Calculated properties

r2SCAN+D3(BJ)-ATM gives CuGe<sub>2</sub>P<sub>3</sub> (Cc, monoclinic) a ΔE<sub>f</sub> of -0.1 eV atom⁻¹.
AM05 predicts that a Ni<sub>3</sub>Sr<sub>2</sub>(10-10) slab (P-3m1, trigonal) (14.0 Å film) has a N(E) within ~0.2 eV of E<sub>F</sub> of 1.088 states/eV per atom.
r2SCAN+SOC predicts that a neutral vacancy on the Pd sublattice (VPd) in Hf<sub>2</sub>MoPd (Fm-3m, cubic) (32-atom cell, from the pure elements) (remark: doubtful: it includes the strain energy of another functional's geometry) has a formation energy E<sub>f</sub> of 3.4 eV.
MS-PBEl gives Bi substituting for Pt in L12 TiPt3 (Pm-3m) (1 in 24) a ΔE<sub>sub</sub> of 4.0 eV.